{"compound": "tetragonal In₂AlSb₃", "space_group": "I4/mmm, #139", "method": "r²SCAN", "cell volume per atom [Å³ per atom]": 26.7}